| Formula | Symmetry | Method | Remark | Relative energy vs. I-42m ordering [meV/atom] |
|---|---|---|---|---|
| AgCd2AlSe4 (silver cadmium aluminum selenide) | #38 | DFT (LDA) | doubtful: it includes the strain energy of another functional's geometry | 78.51 |
| Cu2ZnGeTe4 | #5 | BLYP | doubtful: it includes the strain energy of another functional's geometry | -2.491 |
| Zn2CuGaSe4 (zinc copper gallium selenide) | #38 | MACE-MPA-0 (machine-learned potential) | - | 39.85 |
| Cu2CdTiSe4 | Amm2 | r²SCANh | doubtful: it includes the strain energy of another functional's geometry | 76.28 |
| Cs4SrCaMg2Bi4 | #5 | SevenNet-0 (machine-learned potential) | doubtful: it relaxed to a cell whose proportions differ from the given one's by over 8% | -13.14 |
| Ag2CdSnSe4 | I-4 | DFT (PBEsol) | - | -6.134 |
| Ga4GeSb2Te | #8 | hybrid DFT (HSE06) | doubtful: it includes the strain energy of another functional's geometry | 32.69 |
| In4PAsSb2 | #39 | SCAN | doubtful: it includes the strain energy of another functional's geometry | -15.17 |